Simulation summary

- Sc₄C₂SSe (space group P-6m2, #187), (11-20)-oriented surface, 8.6 Å thick film: MACE-MPA-0 (machine-learned potential) surface energy 1.61 J/m²
- PdAg₈ (space group I4/mmm, #139), (110)-oriented surface, 12.1 Å thick film: r2SCAN+SOC (remark: doubtful: it includes the strain energy of another functional's geometry) surface energy 1.01 J/m²
- V₃Se₄ (space group P6₃/m, #176), (0001)-oriented surface, 8.3 Å thick film: DFT (LDA) (remark: doubtful: it includes the strain energy of another functional's geometry) surface energy 1.58 J/m²
- In2Ga3Sb5 (space group I-4m2), (100) surface, 8.9 Å film: r2SCAN+rVV10 (remark: doubtful: it includes the strain energy of another functional's geometry) surface energy 0.60 J/m²
- Au2Zn3 (space group Fdd2), (100) surface, 6.9 Å film: AM05 (remark: doubtful: it includes the strain energy of another functional's geometry) surface energy 1.20 J/m²
- MgSc2Zn (space group Fm-3m), (110) surface, 4.8 Å film: BEEF-vdW surface energy 1.08 J/m²
- Ga5P2Sb3 (space group R3m), (11-20) surface, 8.3 Å film: DFT-PBEsol surface energy 0.52 J/m²
- K2MgSnTe4 (space group I-42m), (100) surface, 8.6 Å film: DFT-PBEsol surface energy 0.20 J/m²
- Zr₂Pt₂GaBi (space group I-42d, #122), (110)-oriented surface, 6.7 Å thick film: DFT (LDA) (remark: doubtful: it includes the strain energy of another functional's geometry) surface energy 1.79 J/m²
- hcp calcium, (0001)-oriented surface, 9.6 Å thick film: optB86b-vdW (remark: doubtful: it includes the strain energy of another functional's geometry) surface energy 0.54 J/m²
- HfPt2O6 (space group P-31m), (10-10) surface, 13.5 Å film: HISS (remark: doubtful: it includes the strain energy of another functional's geometry) surface energy 3.04 J/m²
- MgCdSSe (space group P3m1, #156), (11-20)-oriented surface, 6.3 Å thick film: DFT-PBEsol surface energy 0.46 J/m²
- Ti4MoC4 (space group I4/m), (100) surface, 6.8 Å film: DFT-PBEsol surface energy 2.78 J/m²
- LaTa2Fe3 (space group P4/mmm), (110) surface, 4.3 Å film: HISS (remark: doubtful: it includes the strain energy of another functional's geometry) surface energy 0.68 J/m²
- NbPdGa (space group I4mm, #107), (110)-oriented surface, 6.1 Å thick film: DFT-PBEsol surface energy 1.95 J/m²
- Y2CS (space group P63/mmc), (11-20) surface, 3.7 Å film: SevenNet-0 (machine-learned potential) surface energy 1.11 J/m²
- Mg₂RuH₆ (space group Fm-3m, #225), (111)-oriented surface, 11.4 Å thick film: DFT-r2SCAN surface energy 0.54 J/m²
- Cs₂PdSb₂ (space group Cmcm, #63), (010)-oriented surface, 7.5 Å thick film: DFT-r2SCAN surface energy 0.17 J/m²
- RhCo₂Ni₂Al₅ (space group P4/mmm, #123), (101)-oriented surface, 5.6 Å thick film: DFT-PBEsol surface energy 2.68 J/m²
- Sr2Ag2Ge (space group C2/c), (100) surface, 9.8 Å film: DFT-r2SCAN surface energy 0.71 J/m²
- SrHfIr₂Al (space group I-4m2, #119), (100)-oriented surface, 4.2 Å thick film: optB88-vdW (remark: doubtful: it includes the strain energy of another functional's geometry) surface energy 1.65 J/m²
- RhAuIn₄ (space group P4/mmm, #123), (101)-oriented surface, 14.8 Å thick film: BLYP (remark: doubtful: it includes the strain energy of another functional's geometry) surface energy 0.37 J/m²
- BaMgAu (space group P4/nmm), (101) surface, 11.9 Å film: r2SCAN+SOC surface energy 0.69 J/m²
- ZrTi₂GeO₈ (space group Cmm2, #35), (010)-oriented surface, 9.9 Å thick film: DFT-HSE06 surface energy 0.94 J/m²
- PdCo2NiGe2 (space group P3m1), (11-20) surface, 6.0 Å film: DFT-r2SCAN (remark: doubtful: it includes the strain energy of another functional's geometry) surface energy 1.39 J/m²
- YScFe₂CGe₂ (space group Cm, #8), (010)-oriented surface, 3.9 Å thick film: DFT-r2SCAN surface energy 1.98 J/m²
- WVO₄ (space group I4₁md, #109), (110)-oriented surface, 9.4 Å thick film: DFT-PBEsol surface energy 1.17 J/m²
- gallium niobate (space group Pnc2, #30), (010)-oriented surface, 4.7 Å thick film: SevenNet-l3i5 (machine-learned potential) surface energy 0.78 J/m²
- silver(I) fluoride (space group P6₃/mmc, #194), (10-10)-oriented surface, 7.9 Å thick film: DFT-HSE06 (remark: doubtful: it includes the strain energy of another functional's geometry) surface energy 0.28 J/m²
- aluminum oxide (space group P2₁/c, #14), (010)-oriented surface, 6.0 Å thick film: DFT-PBEsol surface energy 1.13 J/m² [lab value: Al2O3 (phase not stated): mean surface energy = 0.905 J/m² (polycrystal)]
- Pd₂In (space group C2/m, #12), (110)-oriented surface, 7.4 Å thick film: DFT-HSE06 (remark: doubtful: it includes the strain energy of another functional's geometry) surface energy 1.44 J/m²
- Zr₂Co₂Al (space group Immm, #71), (100)-oriented surface, 6.0 Å thick film: EAM (force field) surface energy 1.55 J/m²